DFT results

r2SCAN run on Al1 B2 In1 O6 (R-3) finished: single-axis rms displacement u_rms (In, 298 K) = 0.059 Å, single-axis rms displacement u_rms (Al, 298 K) = 0.058 Å, single-axis rms displacement u_rms (B, 298 K) = 0.062 Å, single-axis rms displacement u_rms (O, 298 K) = 0.067 Å